Calculations on Pb5S6Sn (P-3m1, No. 164) with HSE06 yield a calculated direct gap Eg,dir of 0.625 eV.